1. ZrGaSe (100) surface [P4/nmm], 3.7 Å thick film: GGA-PBEsol calculated band-gap energy 0.0 eV
2. Ca3Ag2F8 [P2/m]: HSE calculated band-gap energy 4.4 eV
3. Ca2Ga3Al, (010) film, about 9 Å thick (on the ordered crystal's own axes): r²SCAN calculated band-gap energy 0.0 eV
4. VOBr$_{2}$ (vanadium(IV) oxybromide) [Immm]: HISS calculated band-gap energy 1.6 eV
5. BaSI (010) surface [C2/m], 12.7 Å thick film: HSE calculated band-gap energy 2.7 eV
6. Sr$_{2}$NiO$_{3}$Cl [P4/nmm]: HSE calculated band-gap energy 0.0 eV
7. Au$_{5}$Ag$_{4}$In$_{2}$ (100) surface [Pbam], 10.5 Å thick film: TASK calculated band-gap energy 0.0 eV
8. LuSn$_{2}$ (001) surface [Cmcm], 8.5 Å thick film: BEEF-vdW calculated band-gap energy 0.0 eV
9. ZrSnS$_{4}$ [Pmn2$_{1}$], sheet, 2-layer: r²SCAN+SOC calculated band-gap energy 0.6 eV
10. α-tellurium(IV) oxide (101) surface, 4.1 Å thick film: HISS calculated band-gap energy 3.7 eV [experiment: bulk TeO2 (α, P41212): optical gap 3.75 eV]
11. YSi2 [P6/mmm], (10-11) surface, 10.4 Å film: HSE calculated band-gap energy 0.0 eV [experiment: bulk YSi2 (phase not stated): band gap 0 eV (metallic, no gap)]
12. MgScNO [P4/mmm]: HISS calculated band-gap energy 2.7 eV
13. YCu$_{3}$Ga$_{2}$ (10-10) surface [P6$_{3}$/mmc], 10.6 Å thick film: r²SCAN+rVV10 calculated band-gap energy 0.0 eV
14. Cs4TlCl5 [I4], (110) surface, 15.1 Å film: HSE calculated band-gap energy 5.0 eV
15. Ti$_{3}$C [Immm]: HSE calculated band-gap energy 0.0 eV
16. Mg2CuInS4 [I-42m], (100) surface, 5.6 Å film: HSE calculated band-gap energy 2.1 eV
17. Y$_{7}$Pt$_{2}$Se$_{2}$ [Imm2]: HSE12 calculated band-gap energy 0.0 eV
18. MgPtIn (100) surface [I4mm], 8.7 Å thick film: HSE calculated band-gap energy 0.0 eV
19. ordered BaSe$_{0.5}$Te$_{0.5}$ (110) surface [P4/mmm], 10.1 Å thick film: HSE calculated band-gap energy 2.6 eV
20. GeC2N4 [Pn-3m]: HSE calculated band-gap energy 5.7 eV
21. ordered Ta$_{0.25}$Nb$_{0.75}$O$_{2}$ (001) surface [Immm], 3.5 Å thick film: r²SCAN calculated band-gap energy 0.0 eV
22. GaB2As2Sb [Imm2], (100) surface, 3.5 Å film: mBEEF calculated band-gap energy 1.5 eV
23. Ir$_{2}$Ni, (001) film, ≈12-Å-thick layer, film plane {110} in the underlying cubic frame: rev-vdW-DF2 calculated band-gap energy 0.0 eV
24. bcc elemental lithium: HSE calculated band-gap energy 0.0 eV [experiment: band gap 0 eV (bcc, a metal, no gap)]
25. CrAu8Ag2 [P-1], (010) surface, 9.8 Å film: HISS (remark: not the ground state) calculated band-gap energy 0.0 eV
26. SrAg$_{3}$Ga$_{2}$ [C2/m]: HSE calculated band-gap energy 0.0 eV
27. ordered InTe$_{0.5}$S$_{0.5}$ [R3m], sheet, 3-layer: HSE06+D3 calculated band-gap energy 0.9 eV
28. hcp elemental tin (11-20) surface, 8.4 Å thick film: vdW-DF2 calculated band-gap energy 0.0 eV [experiment: bulk Sn (α (gray tin)): band gap 0.0 eV]
29. RuNbO$_{4}$ (110) surface [I4$_{1}$md], 9.6 Å thick film: HISS (remark: doubtful) calculated band-gap energy 2.1 eV
30. NbO2 [Pnma]: HSE calculated band-gap energy 0.0 eV [experiment: NbO2 (I41/a): band gap 0.88 eV]
31. Cs$_{2}$RbAg$_{3}$As$_{2}$ [R-3m]: GGA-PBEsol calculated band-gap energy 1.4 eV
32. Mg$_{2}$Y$_{6}$C (001) surface [C2/m], 11.4 Å thick film: r²SCAN calculated band-gap energy 0.0 eV